Relaxed structures from a DFT study of these cases:
- a 2-atom Cu cluster on Si(100)-(2×1), with one Cl on each dimer atom
- a single Cu adatom on Si(100)-(2×1), with one Cl on each dimer atom
- a 3-atom Cu cluster on Si(100)-(2×1), with one Cl on each dimer atom
- a 4-atom Cu cluster on Si(100)-(2×1), with one Cl on each dimer atom
- a 5-atom Cu cluster on Si(100)-(2×1), with one Cl on each dimer atom
- a 6-atom Cu cluster on Si(100)-(2×1), with one Cl on each dimer atom

They can include metastable forms and reference structures, such as a clean host or a free molecule. Learned potentials proposed many of the starting structures, and made any amorphous part.

A slab (Cl8CuH16Si56), relaxed in r2SCAN+rVV10 with the first 32 atoms held:
81
Lattice="10.8715 0 0 0 10.8715 0 0 0 29.4" pbc="T T F"
H 0.806 0.807 2.004
H 6.24 0.805 2
H 1.913 1.914 2.004
H 7.35 1.915 2
H 3.524 3.525 2.004
H 8.958 3.523 2
H 4.631 4.632 2.004
H 10.068 4.633 2
H 0.804 6.241 2
H 6.241 6.242 2.004
H 1.914 7.351 2
H 7.349 7.35 2.004
H 3.522 8.959 2
H 8.959 8.96 2.004
H 4.632 10.069 2
H 10.066 10.068 2.004
Si 0 0.001 2.927
Si 5.436 0.001 2.927
Si 2.718 2.719 2.927
Si 8.154 2.719 2.927
Si 0 5.437 2.927
Si 5.436 5.437 2.927
Si 2.718 8.155 2.927
Si 8.154 8.155 2.927
Si 4.077 1.36 4.286
Si 9.513 1.36 4.286
Si 1.359 4.078 4.286
Si 6.795 4.078 4.286
Si 4.077 6.796 4.286
Si 9.513 6.796 4.286
Si 1.359 9.514 4.286
Si 6.795 9.514 4.286
Si 8.142 0.009 5.63
Si 5.451 2.7 5.633
Si 10.849 2.742 5.639
Si 2.71 5.449 5.63
Si 8.159 5.432 5.643
Si 0.02 8.14 5.633
Si 5.411 8.18 5.643
Si 2.735 10.856 5.646
Si 1.351 1.368 6.93
Si 4.082 4.078 6.924
Si 6.785 6.806 6.936
Si 9.514 9.509 6.924
Si 6.763 1.316 7.041
Si 1.404 6.828 7.041
Si 9.508 4.083 7.062
Si 4.075 9.516 7.08
Si 2.733 2.718 8.23
Si 5.424 5.439 8.241
Si 8.153 8.166 8.241
Si 0.001 10.858 8.23
Si 8.087 2.689 8.444
Si 0.031 5.504 8.443
Si 2.731 8.158 8.477
Si 5.433 10.861 8.477
Cu 10.048 3.544 9.487
Si 9.546 1.217 9.728
Si 4.028 1.441 9.714
Si 1.503 4.045 9.728
Si 6.707 4.137 9.716
Si 4.154 6.734 9.731
Si 9.454 6.884 9.716
Si 6.858 9.438 9.731
Si 1.279 9.563 9.714
Si 2.236 0.484 10.888
Si 4.932 3.222 10.945
Si 7.668 5.923 10.91
Si 5.957 7.635 10.932
Si 10.369 8.659 10.945
Si 0.528 2.193 10.951
Si 3.264 4.957 10.972
Si 8.634 10.327 10.972
Cl 2.691 0.028 12.843
Cl 8.188 5.402 12.836
Cl 0.04 2.68 12.889
Cl 5.451 2.699 12.869
Cl 2.727 5.442 12.897
Cl 0.02 8.14 12.87
Cl 5.471 8.12 12.875
Cl 8.149 10.864 12.897

A slab (Cl8CuH16Si56), relaxed in PBEsol with the first 32 atoms held:
81
Lattice="10.8715 0 0 0 10.8715 0 0 0 29.4" pbc="T T F"
H 0.806 0.807 2.004
H 6.24 0.805 2
H 1.913 1.914 2.004
H 7.35 1.915 2
H 3.524 3.525 2.004
H 8.958 3.523 2
H 4.631 4.632 2.004
H 10.068 4.633 2
H 0.804 6.241 2
H 6.241 6.242 2.004
H 1.914 7.351 2
H 7.349 7.35 2.004
H 3.522 8.959 2
H 8.959 8.96 2.004
H 4.632 10.069 2
H 10.066 10.068 2.004
Si 0 0.001 2.927
Si 5.436 0.001 2.927
Si 2.718 2.719 2.927
Si 8.154 2.719 2.927
Si 0 5.437 2.927
Si 5.436 5.437 2.927
Si 2.718 8.155 2.927
Si 8.154 8.155 2.927
Si 4.077 1.36 4.286
Si 9.513 1.36 4.286
Si 1.359 4.078 4.286
Si 6.795 4.078 4.286
Si 4.077 6.796 4.286
Si 9.513 6.796 4.286
Si 1.359 9.514 4.286
Si 6.795 9.514 4.286
Si 8.141 0.01 5.626
Si 5.452 2.699 5.629
Si 10.848 2.743 5.635
Si 2.709 5.45 5.626
Si 8.16 5.431 5.639
Si 0.021 8.139 5.629
Si 5.41 8.181 5.639
Si 2.736 10.855 5.642
Si 1.351 1.368 6.924
Si 4.082 4.078 6.918
Si 6.785 6.806 6.93
Si 9.514 9.509 6.918
Si 6.763 1.316 7.034
Si 1.404 6.828 7.034
Si 9.508 4.083 7.055
Si 4.075 9.516 7.073
Si 2.733 2.718 8.224
Si 5.424 5.439 8.235
Si 8.153 8.166 8.235
Si 0.001 10.858 8.224
Si 8.087 2.689 8.431
Si 0.031 5.504 8.43
Si 2.731 8.158 8.464
Si 5.433 10.861 8.464
Cu 10.048 3.544 9.476
Si 9.543 1.22 9.715
Si 4.03 1.439 9.701
Si 1.501 4.048 9.715
Si 6.709 4.135 9.703
Si 4.152 6.736 9.718
Si 9.456 6.881 9.703
Si 6.856 9.44 9.718
Si 1.282 9.56 9.701
Si 2.234 0.486 10.868
Si 0.53 2.191 10.931
Si 4.93 3.224 10.925
Si 7.666 5.925 10.89
Si 5.959 7.633 10.912
Si 10.367 8.661 10.925
Si 3.266 4.955 10.952
Si 8.636 10.325 10.952
Cl 2.676 0.043 12.833
Cl 8.173 5.417 12.825
Cl 0.055 2.665 12.879
Cl 5.436 2.714 12.859
Cl 2.742 5.427 12.886
Cl 5.486 8.105 12.864
Cl 0.005 8.155 12.86
Cl 8.164 10.849 12.886

A slab (Cl8CuH16Si56), relaxed in rev-vdW-DF2 with the first 32 atoms held:
81
Lattice="10.8715 0 0 0 10.8715 0 0 0 29.4" pbc="T T F"
H 0.806 0.807 2.004
H 6.24 0.805 2
H 1.913 1.914 2.004
H 7.35 1.915 2
H 3.524 3.525 2.004
H 8.958 3.523 2
H 4.631 4.632 2.004
H 10.068 4.633 2
H 0.804 6.241 2
H 6.241 6.242 2.004
H 1.914 7.351 2
H 7.349 7.35 2.004
H 3.522 8.959 2
H 8.959 8.96 2.004
H 4.632 10.069 2
H 10.066 10.068 2.004
Si 0 0.001 2.927
Si 5.436 0.001 2.927
Si 2.718 2.719 2.927
Si 8.154 2.719 2.927
Si 0 5.437 2.927
Si 5.436 5.437 2.927
Si 2.718 8.155 2.927
Si 8.154 8.155 2.927
Si 4.077 1.36 4.286
Si 9.513 1.36 4.286
Si 1.359 4.078 4.286
Si 6.795 4.078 4.286
Si 4.077 6.796 4.286
Si 9.513 6.796 4.286
Si 1.359 9.514 4.286
Si 6.795 9.514 4.286
Si 8.142 0.009 5.64
Si 5.45 2.699 5.645
Si 10.847 2.744 5.65
Si 2.71 5.449 5.64
Si 0.021 8.141 5.645
Si 8.169 5.422 5.65
Si 5.413 8.178 5.654
Si 2.739 10.852 5.658
Si 1.353 1.366 6.947
Si 4.077 4.074 6.948
Si 6.792 6.799 6.949
Si 9.517 9.514 6.949
Si 6.77 1.32 7.062
Si 9.511 4.079 7.093
Si 1.399 6.82 7.062
Si 4.079 9.512 7.101
Si 2.724 2.712 8.278
Si 5.433 5.434 8.277
Si 8.157 8.158 8.277
Si 0.008 10.867 8.278
Si 8.115 2.692 8.479
Si 0.028 5.476 8.479
Si 2.734 8.15 8.503
Si 5.441 10.857 8.504
Si 9.56 1.242 9.788
Si 4.034 1.426 9.757
Cu 9.917 3.673 9.76
Si 1.477 4.031 9.788
Si 6.726 4.126 9.757
Si 4.154 6.729 9.776
Si 9.465 6.865 9.757
Si 6.861 9.437 9.776
Si 1.294 9.556 9.757
Si 2.265 0.454 10.971
Si 0.544 2.175 11.042
Si 4.947 3.208 10.996
Si 3.259 4.944 11.024
Si 7.676 5.915 10.972
Si 5.953 7.638 10.997
Si 10.382 8.644 10.996
Si 8.647 10.332 11.024
Cl 5.482 2.674 12.929
Cl 8.2 5.391 12.912
Cl 0.045 8.108 12.929
Cl 2.763 10.828 12.92
Cl 0.089 2.63 13.013
Cl 2.741 5.433 12.969
Cl 5.458 8.134 12.95
Cl 8.157 10.85 12.969

A slab (Cl8Cu2H16Si56), relaxed in r2SCAN+rVV10 with the first 32 atoms held:
82
Lattice="10.8715 0 0 0 10.8715 0 0 0 29.4" pbc="T T F"
H 0.806 0.807 2.004
H 6.24 0.805 2
H 1.913 1.914 2.004
H 7.35 1.915 2
H 3.524 3.525 2.004
H 8.958 3.523 2
H 4.631 4.632 2.004
H 10.068 4.633 2
H 0.804 6.241 2
H 6.241 6.242 2.004
H 1.914 7.351 2
H 7.349 7.35 2.004
H 3.522 8.959 2
H 8.959 8.96 2.004
H 4.632 10.069 2
H 10.066 10.068 2.004
Si 0 0.001 2.927
Si 5.436 0.001 2.927
Si 2.718 2.719 2.927
Si 8.154 2.719 2.927
Si 0 5.437 2.927
Si 5.436 5.437 2.927
Si 2.718 8.155 2.927
Si 8.154 8.155 2.927
Si 4.077 1.36 4.286
Si 9.513 1.36 4.286
Si 1.359 4.078 4.286
Si 6.795 4.078 4.286
Si 4.077 6.796 4.286
Si 9.513 6.796 4.286
Si 1.359 9.514 4.286
Si 6.795 9.514 4.286
Si 8.13 0.026 5.649
Si 5.457 2.698 5.648
Si 10.857 2.734 5.628
Si 8.176 5.415 5.631
Si 5.421 8.169 5.628
Si 2.74 10.851 5.631
Si 2.692 5.463 5.653
Si 0.012 8.143 5.659
Si 1.36 1.357 6.905
Si 4.076 4.079 6.93
Si 6.799 6.795 6.904
Si 9.503 9.523 6.944
Si 9.5 4.053 7.049
Si 4.103 9.527 7.049
Si 6.793 1.363 7.092
Si 1.356 6.8 7.098
Si 10.865 0.034 8.247
Si 2.723 2.695 8.236
Si 5.46 5.432 8.235
Si 8.121 8.162 8.247
Si 8.16 2.717 8.492
Si 10.804 5.415 8.485
Si 2.741 8.223 8.485
Si 5.439 10.867 8.492
Si 4.01 1.423 9.734
Si 1.413 3.961 9.71
Si 6.731 4.145 9.734
Cu 1.764 6.393 9.682
Si 4.195 6.742 9.71
Si 9.405 6.863 9.72
Si 1.292 9.621 9.72
Si 9.569 1.282 9.755
Si 6.872 9.458 9.754
Si 3.228 4.927 10.922
Si 10.454 8.572 10.931
Si 2.208 0.522 10.953
Si 0.487 2.212 10.972
Si 4.947 3.208 10.956
Si 7.632 5.947 10.953
Si 5.943 7.669 10.972
Si 8.702 10.325 10.981
Cu 1.168 7.001 11.831
Cl 8.131 0.022 12.887
Cl 5.465 2.689 12.885
Cl 0.007 2.762 12.901
Cl 2.737 5.42 12.928
Cl 8.176 5.447 12.882
Cl 5.394 8.15 12.9
Cl 2.709 10.85 12.882
Cl 10.709 8.316 13.109

A slab (Cl8Cu2H16Si56), relaxed in PBEsol with the first 32 atoms held:
82
Lattice="10.8715 0 0 0 10.8715 0 0 0 29.4" pbc="T T F"
H 0.806 0.807 2.004
H 6.24 0.805 2
H 1.913 1.914 2.004
H 7.35 1.915 2
H 3.524 3.525 2.004
H 8.958 3.523 2
H 4.631 4.632 2.004
H 10.068 4.633 2
H 0.804 6.241 2
H 6.241 6.242 2.004
H 1.914 7.351 2
H 7.349 7.35 2.004
H 3.522 8.959 2
H 8.959 8.96 2.004
H 4.632 10.069 2
H 10.066 10.068 2.004
Si 0 0.001 2.927
Si 5.436 0.001 2.927
Si 2.718 2.719 2.927
Si 8.154 2.719 2.927
Si 0 5.437 2.927
Si 5.436 5.437 2.927
Si 2.718 8.155 2.927
Si 8.154 8.155 2.927
Si 4.077 1.36 4.286
Si 9.513 1.36 4.286
Si 1.359 4.078 4.286
Si 6.795 4.078 4.286
Si 4.077 6.796 4.286
Si 9.513 6.796 4.286
Si 1.359 9.514 4.286
Si 6.795 9.514 4.286
Si 8.129 0.026 5.648
Si 5.457 2.699 5.646
Si 10.857 2.734 5.624
Si 8.174 5.415 5.626
Si 2.691 5.464 5.648
Si 5.421 8.17 5.624
Si 2.74 10.852 5.626
Si 0.011 8.144 5.656
Si 1.36 1.356 6.899
Si 4.074 4.081 6.924
Si 6.8 6.795 6.9
Si 9.504 9.523 6.943
Si 9.493 4.048 7.037
Si 4.107 9.534 7.037
Si 6.792 1.364 7.086
Si 1.355 6.8 7.089
Si 10.867 0.034 8.245
Si 2.721 2.696 8.23
Si 5.458 5.434 8.23
Si 8.122 8.159 8.246
Si 5.438 -0.001 8.483
Si 8.155 2.717 8.484
Si 10.795 5.41 8.466
Si 2.744 8.232 8.466
Cu 1.752 6.402 9.634
Si 9.565 1.285 9.744
Si 4.009 1.425 9.725
Si 1.399 3.963 9.692
Si 6.729 4.146 9.725
Si 4.191 6.755 9.692
Si 9.409 6.853 9.715
Si 6.869 9.461 9.744
Si 1.301 9.618 9.714
Si 2.204 0.53 10.94
Si 4.936 3.219 10.942
Si 3.221 4.933 10.881
Si 7.625 5.95 10.94
Si 10.445 8.582 10.906
Si 0.484 2.211 10.957
Si 5.944 7.67 10.957
Si 8.704 10.322 10.964
Cu 1.147 6.988 11.796
Cl 2.696 0.009 12.88
Cl 8.153 0.001 12.884
Cl 0.014 2.746 12.895
Cl 5.435 2.72 12.885
Cl 2.675 5.473 12.874
Cl 8.149 5.46 12.88
Cl 5.41 8.141 12.896
Cl 10.725 8.303 13.077

A slab (Cl8Cu2H16Si56), relaxed in rev-vdW-DF2 with the first 32 atoms held:
82
Lattice="10.8715 0 0 0 10.8715 0 0 0 29.4" pbc="T T F"
H 0.806 0.807 2.004
H 6.24 0.805 2
H 1.913 1.914 2.004
H 7.35 1.915 2
H 3.524 3.525 2.004
H 8.958 3.523 2
H 4.631 4.632 2.004
H 10.068 4.633 2
H 0.804 6.241 2
H 6.241 6.242 2.004
H 1.914 7.351 2
H 7.349 7.35 2.004
H 3.522 8.959 2
H 8.959 8.96 2.004
H 4.632 10.069 2
H 10.066 10.068 2.004
Si 0 0.001 2.927
Si 5.436 0.001 2.927
Si 2.718 2.719 2.927
Si 8.154 2.719 2.927
Si 0 5.437 2.927
Si 5.436 5.437 2.927
Si 2.718 8.155 2.927
Si 8.154 8.155 2.927
Si 4.077 1.36 4.286
Si 9.513 1.36 4.286
Si 1.359 4.078 4.286
Si 6.795 4.078 4.286
Si 4.077 6.796 4.286
Si 9.513 6.796 4.286
Si 1.359 9.514 4.286
Si 6.795 9.514 4.286
Si 10.859 2.733 5.639
Si 8.174 5.416 5.642
Si 5.422 8.167 5.638
Si 2.739 10.853 5.642
Si 8.131 0.024 5.659
Si 5.457 2.698 5.658
Si 2.694 5.461 5.663
Si 0.011 8.144 5.665
Si 1.362 1.359 6.93
Si 6.797 6.793 6.93
Si 4.076 4.079 6.951
Si 9.505 9.522 6.963
Si 6.794 1.361 7.107
Si 9.499 4.051 7.065
Si 1.354 6.801 7.11
Si 4.105 9.528 7.064
Si 10.867 0.029 8.277
Si 2.726 2.7 8.273
Si 5.456 5.429 8.272
Si 8.125 8.16 8.276
Si 8.163 2.713 8.515
Si 10.814 5.412 8.503
Si 2.744 8.212 8.501
Si 5.442 10.863 8.514
Si 9.568 1.28 9.791
Si 4.018 1.415 9.77
Si 1.417 3.968 9.76
Si 6.739 4.136 9.77
Cu 1.707 6.448 9.818
Si 4.186 6.737 9.758
Si 9.414 6.86 9.754
Si 6.874 9.458 9.791
Si 1.295 9.609 9.755
Si 2.215 0.511 10.994
Si 0.488 2.208 11.016
Si 4.971 3.183 11.011
Si 3.252 4.904 10.974
Si 7.641 5.939 10.995
Si 5.945 7.667 11.015
Si 10.459 8.565 10.991
Si 8.7 10.326 11.029
Cu 1.167 7.028 11.997
Cl 8.107 0.046 12.938
Cl 5.504 2.649 12.946
Cl 8.193 5.432 12.935
Cl 2.724 10.83 12.934
Cl 0.006 2.756 12.96
Cl 2.762 5.401 13.001
Cl 5.398 8.153 12.958
Cl 10.658 8.363 13.213

A slab (Cl8Cu5H16Si56, net moment 1 μB), relaxed in r2SCAN+rVV10 with the first 32 atoms held:
85
Lattice="10.8715 0 0 0 10.8715 0 0 0 29.4" pbc="T T F"
H 0.806 0.807 2.004
H 6.24 0.805 2
H 1.913 1.914 2.004
H 7.35 1.915 2
H 3.524 3.525 2.004
H 8.958 3.523 2
H 4.631 4.632 2.004
H 10.068 4.633 2
H 0.804 6.241 2
H 6.241 6.242 2.004
H 1.914 7.351 2
H 7.349 7.35 2.004
H 3.522 8.959 2
H 8.959 8.96 2.004
H 4.632 10.069 2
H 10.066 10.068 2.004
Si 0 0.001 2.927
Si 5.436 0.001 2.927
Si 2.718 2.719 2.927
Si 8.154 2.719 2.927
Si 0 5.437 2.927
Si 5.436 5.437 2.927
Si 2.718 8.155 2.927
Si 8.154 8.155 2.927
Si 4.077 1.36 4.286
Si 9.513 1.36 4.286
Si 1.359 4.078 4.286
Si 6.795 4.078 4.286
Si 4.077 6.796 4.286
Si 9.513 6.796 4.286
Si 1.359 9.514 4.286
Si 6.795 9.514 4.286
Si 5.467 2.688 5.634
Si 10.859 2.708 5.635
Si 8.172 5.421 5.627
Si 2.69 5.474 5.638
Si 0.01 8.149 5.648
Si 8.136 0.021 5.655
Si 5.418 8.179 5.658
Si 2.733 10.858 5.65
Si 4.091 4.085 6.882
Si 6.837 6.82 6.933
Si 1.355 1.346 6.966
Si 9.486 4.034 7.013
Si 9.515 9.528 6.963
Si 6.793 1.354 7.088
Si 1.341 6.811 7.07
Si 4.067 9.533 7.09
Si 2.745 2.746 8.22
Si 5.455 5.44 8.192
Si 10.857 0.001 8.332
Si 8.194 8.153 8.31
Si 10.828 5.382 8.363
Si 5.428 0.021 8.503
Si 8.136 2.734 8.479
Si 2.667 8.205 8.486
Si 1.452 4.087 9.64
Si 4.121 6.729 9.598
Si 4.017 1.497 9.744
Si 6.665 4.125 9.734
Si 9.537 6.801 9.694
Si 9.569 1.35 9.777
Si 6.872 9.465 9.751
Si 1.262 9.62 9.862
Si 7.617 5.952 10.82
Si 5.892 7.629 10.847
Cu 0.509 7.721 10.836
Si 0.551 2.314 10.893
Si 2.266 0.564 10.976
Si 4.813 3.35 10.985
Si 3.156 5.114 10.988
Si 8.489 10.559 11.061
Cu 0.941 5.469 11.82
Cu 9.606 6.862 12.104
Si 10.192 9.192 12.086
Cl 7.44 0.553 12.623
Cl 3.033 0.065 12.828
Cl 0.123 3.281 12.751
Cl 5.204 7.865 12.821
Cl 7.993 5.486 12.93
Cu 2.933 6.376 12.861
Cl 5.242 3.026 12.986
Cu 0.723 7.597 13.243
Cl 10.669 10.562 13.612
Cl 2.268 7.324 14.754

A slab (Cl8Cu6H16Si56), relaxed in r2SCAN+rVV10 with the first 32 atoms held:
86
Lattice="10.8715 0 0 0 10.8715 0 0 0 29.4" pbc="T T F"
H 0.806 0.807 2.004
H 6.24 0.805 2
H 1.913 1.914 2.004
H 7.35 1.915 2
H 3.524 3.525 2.004
H 8.958 3.523 2
H 4.631 4.632 2.004
H 10.068 4.633 2
H 0.804 6.241 2
H 6.241 6.242 2.004
H 1.914 7.351 2
H 7.349 7.35 2.004
H 3.522 8.959 2
H 8.959 8.96 2.004
H 4.632 10.069 2
H 10.066 10.068 2.004
Si 0 0.001 2.927
Si 5.436 0.001 2.927
Si 2.718 2.719 2.927
Si 8.154 2.719 2.927
Si 0 5.437 2.927
Si 5.436 5.437 2.927
Si 2.718 8.155 2.927
Si 8.154 8.155 2.927
Si 4.077 1.36 4.286
Si 9.513 1.36 4.286
Si 1.359 4.078 4.286
Si 6.795 4.078 4.286
Si 4.077 6.796 4.286
Si 9.513 6.796 4.286
Si 1.359 9.514 4.286
Si 6.795 9.514 4.286
Si 8.138 0.019 5.633
Si 5.442 2.713 5.642
Si 10.865 2.727 5.638
Si 2.704 5.446 5.639
Si 8.178 5.417 5.633
Si 0.013 8.134 5.633
Si 5.425 8.168 5.638
Si 2.725 -0.001 5.651
Si 6.801 6.788 6.937
Si 9.513 9.511 6.928
Si 1.36 1.374 6.984
Si 6.816 1.391 7.038
Si 4.067 4.08 6.965
Si 9.551 4.099 7.035
Si 1.344 6.778 7.041
Si 4.078 9.515 7.04
Si 5.461 5.427 8.282
Si 8.14 8.173 8.271
Si 10.861 10.85 8.287
Si 5.431 0.036 8.396
Si 2.684 2.776 8.352
Si 8.213 2.764 8.447
Si 2.716 8.13 8.404
Si 0.013 5.435 8.504
Si 4.078 1.443 9.717
Si 9.597 1.364 9.731
Si 4.133 6.761 9.725
Si 1.359 9.542 9.735
Si 6.848 9.544 9.686
Si 6.823 4.163 9.752
Si 9.494 6.928 9.761
Si 1.434 4.129 9.931
Cu 9.247 4.411 10.266
Si 2.31 0.471 10.915
Si 5.905 7.776 10.887
Si 10.246 8.822 10.944
Si 8.581 10.51 10.93
Si 0.571 2.105 10.957
Si 5.1 3.147 10.956
Si 3.443 4.852 11.03
Si 7.559 6.063 10.987
Cu 1.286 6.241 11.228
Cu 0.133 4.226 11.935
Cu 1.556 8.579 11.878
Cu 9.836 6.264 12.006
Cu 3.413 7.13 11.955
Cl 7.999 0.106 12.855
Cl 5.631 2.525 12.85
Cl 5.286 8.291 12.876
Cl 2.684 10.676 12.892
Cl 0.145 2.248 13.096
Cl 7.722 5.739 13.109
Cl 3.282 4.996 13.207
Cl 10.317 8.443 13.165

A slab (Cl8Cu6H16Si56), relaxed in r2SCAN+rVV10 with the first 32 atoms held:
86
Lattice="10.8715 0 0 0 10.8715 0 0 0 29.4" pbc="T T F"
H 0.806 0.807 2.004
H 6.24 0.805 2
H 1.913 1.914 2.004
H 7.35 1.915 2
H 3.524 3.525 2.004
H 8.958 3.523 2
H 4.631 4.632 2.004
H 10.068 4.633 2
H 0.804 6.241 2
H 6.241 6.242 2.004
H 1.914 7.351 2
H 7.349 7.35 2.004
H 3.522 8.959 2
H 8.959 8.96 2.004
H 4.632 10.069 2
H 10.066 10.068 2.004
Si 0 0.001 2.927
Si 5.436 0.001 2.927
Si 2.718 2.719 2.927
Si 8.154 2.719 2.927
Si 0 5.437 2.927
Si 5.436 5.437 2.927
Si 2.718 8.155 2.927
Si 8.154 8.155 2.927
Si 4.077 1.36 4.286
Si 9.513 1.36 4.286
Si 1.359 4.078 4.286
Si 6.795 4.078 4.286
Si 4.077 6.796 4.286
Si 9.513 6.796 4.286
Si 1.359 9.514 4.286
Si 6.795 9.514 4.286
Si 8.131 0.029 5.648
Si 5.464 2.696 5.648
Si 10.856 2.722 5.628
Si 8.157 5.422 5.627
Si 2.714 5.459 5.641
Si 0.022 8.151 5.641
Si 5.414 8.166 5.653
Si 2.729 10.85 5.653
Si 1.346 1.359 6.944
Si 4.106 4.095 6.93
Si 6.794 6.783 6.944
Si 9.53 9.543 6.93
Si 9.467 4.033 7.006
Si 6.789 1.354 7.101
Si 1.38 6.816 7.059
Si 4.057 9.493 7.083
Si 2.723 2.745 8.217
Si 8.179 8.16 8.218
Si 10.854 0.026 8.306
Si 5.461 5.419 8.306
Si 10.841 5.407 8.309
Si 8.161 2.726 8.486
Si 2.715 8.152 8.547
Si 5.407 10.843 8.475
Si 3.948 1.403 9.689
Si 1.322 3.931 9.687
Si 9.365 6.758 9.687
Si 6.838 9.384 9.689
Si 9.624 1.402 9.801
Si 6.837 4.189 9.801
Si 4.198 6.732 9.8
Si 1.295 9.635 9.8
Cu 0.802 6.239 10.334
Si 4.947 3.162 10.846
Si 8.597 10.383 10.846
Si 3.245 4.887 10.917
Si 10.322 8.681 10.917
Si 2.154 0.607 11.035
Si 6.041 7.591 11.035
Si 0.411 2.334 11.341
Si 7.768 5.848 11.343
Cu 9.578 4.144 11.838
Cu 0.991 4.567 12.043
Cu 10 6.429 12.042
Cu 9.066 1.83 12.132
Cu 7.265 3.629 12.132
Cl 5.33 2.387 12.8
Cl 5.324 8.344 12.817
Cl 2.906 10.762 12.818
Cl 7.822 10.766 12.8
Cl 2.997 5.144 13.053
Cl 10.578 8.434 13.053
Cl 10.848 1.317 13.543
Cl 6.75 5.414 13.541

A slab (Cl8Cu6H16Si56), relaxed in r2SCAN+rVV10 with the first 32 atoms held:
86
Lattice="10.8715 0 0 0 10.8715 0 0 0 29.4" pbc="T T F"
H 0.806 0.807 2.004
H 6.24 0.805 2
H 1.913 1.914 2.004
H 7.35 1.915 2
H 3.524 3.525 2.004
H 8.958 3.523 2
H 4.631 4.632 2.004
H 10.068 4.633 2
H 0.804 6.241 2
H 6.241 6.242 2.004
H 1.914 7.351 2
H 7.349 7.35 2.004
H 3.522 8.959 2
H 8.959 8.96 2.004
H 4.632 10.069 2
H 10.066 10.068 2.004
Si 0 0.001 2.927
Si 5.436 0.001 2.927
Si 2.718 2.719 2.927
Si 8.154 2.719 2.927
Si 0 5.437 2.927
Si 5.436 5.437 2.927
Si 2.718 8.155 2.927
Si 8.154 8.155 2.927
Si 4.077 1.36 4.286
Si 9.513 1.36 4.286
Si 1.359 4.078 4.286
Si 6.795 4.078 4.286
Si 4.077 6.796 4.286
Si 9.513 6.796 4.286
Si 1.359 9.514 4.286
Si 6.795 9.514 4.286
Si 8.143 0.011 5.638
Si 5.445 2.715 5.639
Si 10.855 2.74 5.642
Si 2.709 5.445 5.643
Si 8.173 5.426 5.641
Si 0.012 8.134 5.635
Si 5.424 8.162 5.646
Si 2.729 10.861 5.637
Si 1.35 1.356 6.941
Si 9.505 9.496 6.946
Si 6.814 1.386 7.023
Si 4.089 4.088 6.971
Si 1.338 6.771 7.033
Si 6.78 6.77 6.955
Si 4.083 9.529 7.044
Si 9.525 4.095 7.055
Si 10.838 0.011 8.273
Si 2.724 2.703 8.276
Si 5.484 5.39 8.344
Si 8.12 8.152 8.28
Si 5.442 0.05 8.403
Si 8.159 2.757 8.439
Si 2.693 8.14 8.381
Si 10.862 5.44 8.496
Si 4.062 1.423 9.735
Si 4.086 6.716 9.723
Si 6.819 9.525 9.685
Si 1.274 9.556 9.731
Si 9.562 1.366 9.783
Si 1.441 3.904 9.85
Si 6.797 4.088 9.942
Si 9.342 6.907 9.881
Cu 1.919 7.399 10.517
Cu 8.972 4.631 10.627
Cu 0.353 5.7 10.811
Si 2.336 0.38 10.927
Si 5.729 7.868 10.916
Si 8.588 10.445 10.929
Si 0.619 2.007 10.99
Si 4.926 3.19 11.043
Si 3.227 4.922 11.023
Si 10.296 8.743 10.989
Si 7.331 6.179 11.127
Cu 8.322 2.552 11.566
Cu 10.417 3.91 12.277
Cu 9.627 6.22 12.437
Cl 7.968 0.411 12.791
Cl 5.223 8.463 12.819
Cl 2.788 10.666 12.853
Cl 5.377 2.63 12.993
Cl 3.004 5.308 13.055
Cl 10.51 8.404 13.092
Cl 0.473 2.15 13.199
Cl 7.509 5.977 13.294

A slab (Cl8Cu6H16Si56), relaxed in r2SCAN+rVV10 with the first 32 atoms held:
86
Lattice="10.8715 0 0 0 10.8715 0 0 0 29.4" pbc="T T F"
H 0.806 0.807 2.004
H 6.24 0.805 2
H 1.913 1.914 2.004
H 7.35 1.915 2
H 3.524 3.525 2.004
H 8.958 3.523 2
H 4.631 4.632 2.004
H 10.068 4.633 2
H 0.804 6.241 2
H 6.241 6.242 2.004
H 1.914 7.351 2
H 7.349 7.35 2.004
H 3.522 8.959 2
H 8.959 8.96 2.004
H 4.632 10.069 2
H 10.066 10.068 2.004
Si 0 0.001 2.927
Si 5.436 0.001 2.927
Si 2.718 2.719 2.927
Si 8.154 2.719 2.927
Si 0 5.437 2.927
Si 5.436 5.437 2.927
Si 2.718 8.155 2.927
Si 8.154 8.155 2.927
Si 4.077 1.36 4.286
Si 9.513 1.36 4.286
Si 1.359 4.078 4.286
Si 6.795 4.078 4.286
Si 4.077 6.796 4.286
Si 9.513 6.796 4.286
Si 1.359 9.514 4.286
Si 6.795 9.514 4.286
Si 8.135 0.015 5.643
Si 5.441 2.705 5.649
Si 2.709 5.445 5.636
Si 8.178 5.426 5.646
Si 0.016 8.138 5.635
Si 5.422 8.167 5.627
Si 2.725 10.862 5.631
Si 10.857 2.743 5.656
Si 6.779 6.781 6.934
Si 9.497 9.494 6.938
Si 1.336 1.337 6.953
Si 4.045 4.053 6.961
Si 1.393 6.819 7.029
Si 4.054 9.493 7.01
Si 6.811 1.382 7.062
Si 9.542 4.119 7.085
Si 2.662 2.695 8.316
Si 5.429 5.414 8.263
Si 8.12 8.149 8.275
Si 10.845 10.841 8.28
Si 5.394 10.865 8.375
Si 8.177 2.752 8.456
Si 0.066 5.5 8.481
Si 2.722 8.157 8.479
Si 9.55 1.315 9.712
Si 3.976 1.351 9.742
Si 6.728 4.104 9.732
Si 6.757 9.435 9.708
Si 1.409 4.047 9.845
Si 4.111 6.667 9.783
Si 9.345 6.834 9.811
Si 1.202 9.522 9.829
Cu 0.737 7.167 10.336
Cu 4.444 9.91 10.438
Si 5.004 3.075 10.939
Si 8.434 10.509 10.915
Si 2.243 0.368 11.041
Si 0.495 2.092 10.994
Si 3.366 4.796 10.981
Si 7.516 5.934 10.986
Si 5.815 7.692 11.015
Cu 2.853 8.251 11.016
Si 10.11 8.856 11.062
Cu 0.35 4.421 11.881
Cu 1.783 6.366 12.204
Cu 10.155 6.51 12.165
Cl 7.869 0.182 12.816
Cl 5.565 2.589 12.863
Cl 10.662 2.51 13.017
Cl 8.147 5.441 12.974
Cl 2.571 0.217 13.084
Cl 5.679 8.037 13.06
Cl 3.324 5.071 13.169
Cl 10.361 8.683 13.196
